ordered In0.25Al0.75As (space group P-43m), Cd atom occupying an Al lattice site (CdAl), chemically ordered alloy; DFT-r2SCAN; Bader charge of the Cd atom (defect charge 0) 0.54 e; Bader charge of the Cd atom (defect charge -1) 0.55 e